Calculated properties

Calculations on barium dititanate (BaTi₂O₅) (Pmmn) with WC yield a formation energy of -3.36 eV per atom.
With N12, we obtain for Cr1 Se2 Ti1 (P-31m) (remark: doubtful) an atomic volume of 15.4 A^3/atom.